First-principles data

rhombohedral ordered PtSi0.25Ge0.75 in R3, #146, on the lattice of Ni4SiGe3 | r2SCAN+rVV10 | calculated band gap: 0.0 eV
WMo in R-3m, at 9 GPa | PBEsol | calculated band gap: 0.0 eV